At the HSE06 hybrid DFT level, Ag3Si (Pmm2) shows a density of states within about 0.2 eV of the Fermi level of 0.241 states/eV per atom and a mean Fermi velocity of 10.99 10⁵ m/s.
According to DFT (PBEsol), YLaAl4 (F-43m) (on the lattice of YScAl4) has a density of states within about 0.2 eV of the Fermi level of 0.649 states/eV per atom.